Calculated properties

formula	system	functional	remark	result
loss of one H atom from adsorbed CH₃OH to the Mo(110) surface, leaving CH₃O* and H*, at a fluorine precoverage of 7.1 atoms per nm²	surface cell area 1.12 nm²	RPBE//rev-vdW-DF2	the barrier may be too high, as the path starts above the reactants' lowest state; the layer rearranges into a higher form than its reference, and a lower one may exist	reaction barrier measured from the adsorbed reactant 0.63 eV; transition-state energy relative to the separately adsorbed products 1.52 eV; E_TS(covered) − E_TS(clean), both relative to the gas phase 0.38 eV
dissociation of adsorbed RuO₄ into adsorbed RuO₃ and O on O-precovered Ru(0001) (9.8 O atoms per nm²)	surface cell area 1.02 nm²	RPBE//rev-vdW-DF2	the saddle has no imaginary mode on a rigid slab; the layer rearranges into a higher form than its reference, and a lower one may exist	reaction barrier measured from the adsorbed reactant 0.35 eV; transition-state energy relative to the separately adsorbed products 1.18 eV; E_TS − E(gas-phase reactant) -0.19 eV
decomposition of adsorbed CCHCHCHCO to adsorbed CHCHCHC and adsorbed CO on the Rh(111) surface	-	optB88-vdW//rev-vdW-DF2	the same calculation in rev-vdW-DF2 missed its lab check	reaction barrier measured from the adsorbed reactant 0.71 eV
*CCN → *C2 + *N over Ir(211)	-	RPBE//rev-vdW-DF2	-	reaction barrier measured from the adsorbed reactant 1.63 eV